First-principles data

crystal  system  theory  remark  result
reaction CH3* + O* → CH2* + OH* on the Cu(111) surface  -  harmonic transition-state theory on r2SCAN+rVV10//rev-vdW-DF2  the same calculation in rev-vdW-DF2 missed its lab check on barriers  log10 of the forward rate constant in s⁻¹ at 200 °C, per site at unit coverages 1.3; log10 of the forward rate constant in s⁻¹ at 300 °C, per site at unit coverages 3.3; log10 of the forward rate constant in s⁻¹ at 400 °C, per site at unit coverages 4.7; log10 of the reverse rate constant in s⁻¹ at 300 °C, per site at unit coverages 4.5
α-cristobalite SiO2(101) with 4.9 F atoms per nm²  etch step (*O)SiF3 + CH3F(g) → *OCH3 + SiF4(g) (CH3F breaking the last Si-O back bond; once the site has reacted with 2 HF), cell area 1.63 nm²  r2SCAN+rVV10  not checked against measurements  adsorption energy of the unreacted molecule (negative = exothermic) -0.45 eV; energy change of reaction, separated reactants to products after desorption -0.25 eV; reaction energy with products still adsorbed, relative to the separated reactants -0.48 eV; desorption energy of the product molecule 0.23 eV
W_4/NH-TiN(111) (full NH layer on the next N sites)  most stable three-dimensional or standing geometry  r2SCAN+rVV10  an idealized termination  smallest W-W separation within the cluster 2.45 Å; nearest-neighbor distance to a surface N atom 2.03 Å; total Bader charge of the cluster 2.76 e; Hirshfeld-partitioned net spin moment on the supported cluster 0.0 Bohr magnetons; E_adh, frozen free-cluster reference (positive = bound) 9.60 eV
H_i defect in amorphous In-Ga-Zn oxide, cation ratio In:Ga:Zn = 10:1:1  simulation cell of 177 atoms, sample ID 6  r2SCAN + transition-state theory  a learned potential made the glass; the activation energy is too high, to judge by measurements  activation energy of diffusion for the defect in the +1 charge state, 100–400 °C 1.22 eV; log10 of the frequency factor D0 for diffusion in cm²/s, charge +1, 100–400 °C -1.2
a-InGaZnO (In:Ga:Zn = 2:2:1)  hydroxyl's H at interstitial H (charge +1)  LAK on r2SCAN geometries  such values missed their lab check, which had only other elements; a learned potential made the glass; some sites include a lasting rearrangement of the glass  mean abs(C_Q) for ²H over 32 sites 0.231 MHz; lower end of the range of ²H C_Q magnitudes at 32 sites 0.120 MHz; largest absolute ²H quadrupole coupling constant C_Q among 32 sites 0.299 MHz; 1σ spread in the magnitude of C_Q(²H) across 32 sites 0.044 MHz; size of the quadrupole coupling C_Q of ²H (mean over the 3 sites where its O is bonded to 2 Ga) 0.204 MHz; average absolute value of C_Q(²H) across the 3 O–H sites whose O has 1 Ga and 1 Zn bonded neighbors 0.258 MHz
O-transfer step from adsorbed IrO3 to the Ir(111) surface, IrO3* → IrO2* + O*  -  rev-vdW-DF2  -  Ir-O bond length in the transition state (breaking bond) 2.27 Å; absolute value of the transition-state imaginary frequency, frozen slab 226 1/cm; transition-state net Bader charge of the adsorbate -0.93 e; zero-point energy contribution to the forward activation barrier -0.03 eV
amorphous organosilicate dielectric (SiCOH) with a CH2 bridge fraction of 0.25 (model composition Si32C16O48H32)  reaction Si-O + H2O → Si-OH + H-O of one molecule with one Si-O bond, for one 1.62 Å Si–O bond selected for low product energy, attacked Si coordinated by 4 O, leaving O by 2 Si, Si–O–Si angle 162°  r2SCAN on r2SCAN+rVV10 geometries  the same calculation in r2SCAN+rVV10 missed its lab check on reaction energies; the glass is a bond-switching model  reaction energy relative to the gas-phase molecule and the pristine glass (negative = exothermic) -0.26 eV
wurtzite Al0.75Sc0.25N with As on 8.33% of the anion sites  stress-free, one quasi-random Al36Sc12N44As4 cell  DFT-PBEsol  -  ε11^S (static, ⊥ c) 11.25; ε33^S (static) 16.35
In2O3 (cubic, Ia-3) with a substitutional Al content of 4.8×10²⁰/cm³ (1.56% of In lattice sites)  charge-neutral periodic doping, site bonded to 6 oxygen atoms, cell fixed to the undoped r2SCAN lattice, dopant site symmetry -3, no spin-orbit interaction  LAK on r2SCAN geometries  not checked against measurements; another form is close in energy, and other methods may prefer it  doped-to-undoped conduction band velocity ratio at the filling level for one electron per dopant, corrected for supercell band folding 1; conduction-band spectral weight after unfolding, at the energy one electron per impurity atom would reach 100 %; Al character of the CB (at EF for 1 e⁻ per dopant) 0.3 %; host CB weight on the substitution site before doping (at EF for one electron per dopant) 1.0 %
TS1 of aqueous Si-N scission by H2F3⁻ (silicon nitride modeled as the cluster Si(NH2)3-NH2)  3 further explicit waters, etchant at 1 mol/L, associative path; at this point: Si-F forms  ωB97M-V/SMD//B3LYP-D4  -  Si-N WBO (bond to leaving group) 0.52; q_IAO(central Si) 1.76 e; IAO partial charge of the leaving nitrogen atom -0.79 e; Wiberg bond order (WBO) of the forming silicon–fluorine bond 0.15
Σ37 (610)[001] symmetric tilt grain boundary in CsCl-type RhAl  -  RPBE  not checked against measurements  W_sep 3.23 J m-2
the aqueous oxidation of the Si-H bond of Si(OSiH3)3-H (a cluster model of silicon's native oxide) by peracetic acid  3 further explicit waters, etchant at 1 mol/L, multistep oxidation  ωB97M-V/C-PCM//B3LYP-D4  this method missed its lab check; the change with temperature is unreliable  log10(k_Eyring/s⁻¹) per bond at 80 °C with 1 mol/L etchant -7.0